AgZn₂InO₄ in I4̄2m, -2% [110] uniaxial strain by r2SCAN -> mean strain normal to the load axis 0.721 %
laitakarite (Bi₄Se₃), -1.5% [11̄00] uniaxial strain by r2SCAN+D3(BJ) -> mean strain normal to the load axis 0.617 %
ReB2-type RuB₂, -1% [0001] uniaxial strain by r2SCAN -> mean strain normal to the load axis 0.268 %
BiSbAs2 in R3m, -0.5% uniaxial strain along [1-100] by r2SCAN+D3(BJ) -> mean strain normal to the load axis 0.173 %
ordered LiIn₀.₅Ga₀.₅Se₂ in I4̄, +1% [001] uniaxial strain by r2SCAN -> mean strain normal to the load axis -0.421 %
CrRh₂Sn in I4/mmm, -2% [110] uniaxial strain by r2SCAN -> mean strain normal to the load axis 0.531 %
Rh₃Zn₂Sb in P3̄m1, +2% [112̄0] uniaxial strain by r2SCAN -> mean strain normal to the load axis -0.648 %
Co₂AgAl in P3m1, -1% [11̄00] uniaxial strain by r2SCAN -> mean strain normal to the load axis 0.347 %
SrCu2O2 in I41/amd, +1% uniaxial strain along [001] by r2SCAN -> mean strain normal to the load axis -0.489 %
fcc Au, +0.75% [111] uniaxial strain by r2SCAN (remark: doubtful: the k-mesh, or the interpolation on it, may be too coarse) -> mean strain normal to the load axis -0.373 %
SnSi₅ in I4̄m2, +3% [001] uniaxial strain by r2SCAN -> mean strain normal to the load axis -0.776 %
Hf₄PtPd in P4/mmm, -1.2% [001] uniaxial strain by r2SCAN -> mean strain normal to the load axis 0.411 %
Fr₂NbSeCl₅ in I4mm, +1.5% [001] uniaxial strain by r2SCAN -> mean strain normal to the load axis -0.434 %
CuNb₂S₅O in P1, +3% [010] uniaxial strain by r2SCAN -> mean strain normal to the load axis -0.831 %
Sn₃SeS₅ in R3, -1.5% [112̄0] uniaxial strain by r2SCAN+D3(BJ) -> mean strain normal to the load axis 0.398 %
BeZnS₂ in P4̄m2, -1.5% [001] uniaxial strain by r2SCAN -> mean strain normal to the load axis 0.521 %